{"compound": "Si(100)-(2×1) with the dangling bond of every dimer atom saturated by one H", "system": "C atom (in C5H12CuNO; bonded to H, O and 2 C) of the adsorbed product of the step Si-H* + Cu(dmap)2 → Si-Cu(dmap)* + Hdmap (dmap = 1-dimethylamino-2-propoxo), 0.85 nm⁻² coverage", "method": "HSE06 ΔSCF on r2SCAN+rVV10 geometries", "remark": "its lab check passed, but had no case like this; the product may have lower forms", "C 1s binding energy (referenced to the vacuum level of the adsorbate-free surface, calibrated to one measured line) [eV]": 290.35}
{"compound": "a Si dangling bond (backed by three O) with added NH2 near the interface of SiO2 on Si0.75Ge0.25(001) strained to Si", "system": "3.6 Å into the amorphous SiO2 from interface 2", "method": "DFT-r2SCAN", "remark": "one site in one model; this method missed its lab check", "N-H bond length, charge state 0 [angstrom]": 1.008, "harmonic-approximation N-H stretch wavenumber ν̃ at q = 0 [cm⁻¹]": 3603, "anharmonic N-H stretch vibration wavenumber, q = 0 [cm⁻¹]": 3457, "harmonic N-D bond-stretching wavenumber, charge state q = 0 [cm⁻¹]": 2633, "anharmonic N–D stretching-mode wavenumber (q = 0) [cm⁻¹]": 2555}
{"compound": "single Au atom adsorbed on clean TaC(100)", "method": "transition-state theory on RPBE with r2SCAN+rVV10's prefactor", "remark": "the same calculation in r2SCAN+rVV10 missed its lab check on barriers", "single-path hopping rate in the most favourable direction at 25 °C [s⁻¹]": 4.2e+10}
{"compound": "hexagonal La₂O₃", "space_group": "P-3m1", "system": "vanadium-for-La substitution, net spin moment: 0 μB for charge +2, 1 μB for charge +1", "method": "DD-r2SCAN", "remark": "such values missed their lab check", "emission FWHM at 0 K for electron capture in charge state +2 [eV]": 0.55}
{"compound": "a single Ti adatom on Au(111)", "method": "transition-state theory on r2SCAN+rVV10", "remark": "this method missed its lab check on barriers; the adatom is metastable, as it's lower once it enters or rearranges the surface; the prefactor is assumed, and may be tenfold off", "per-path rate constant for adatom exchange with a surface atom at 25 °C [s⁻¹]": 5.6e+06, "per-path rate constant for adatom exchange with a surface atom at 100 °C [s⁻¹]": 7.8e+07, "per-path rate constant for adatom exchange with a surface atom at 250 °C [s⁻¹]": 1.6e+09, "per-path rate constant for adatom exchange with a surface atom at 400 °C [s⁻¹]": 8.5e+09}
{"compound": "amorphous In-Ga mixed oxide with a molar In-to-Ga ratio of 2:1", "system": "O atom (bonded to 3 In at 2.04 to 2.31 Å), undefected host, quenched structure no. 3", "method": "r2SCAN with semicore states", "remark": "such values missed their lab check; a learned potential made the glass", "¹⁷O quadrupole coupling constant (C_Q) [MHz]": 5.53}
{"compound": "w-AlN", "system": "Ge–Ca defect pair (Ge_Al–Ca_Al), charge -1, spin 1/2, about C1 symmetry, nucleus: Ge with 4 N at 1.88 to 2.01 Å, part of the defect and with the most spin", "method": "r2SCAN on HSE06 geometries", "remark": "this charge is never the stable one; the isotropic part lacks core polarization", "isotropic ⁷³Ge hyperfine constant [MHz]": -476, "⁷³Ge dipolar hyperfine constant T (A∥ = a_iso + 2T) [MHz]": -10.0}
{"compound": "the reaction Cu(P(CH3)3)(Cp)* → Cu(cyclo[CCHCHCHCH])(P(CH3)3)* + H* on Al/Cu-terminated θ-CuAl2(101)", "method": "harmonic transition-state theory on rev-vdW-DF2", "remark": "this method missed its lab check on barriers", "lg(k_rev/s⁻¹) at 300 °C, site-normalised, unit coverages": 1.7, "log10 of the reactive sticking probability at 300 °C": -0.1}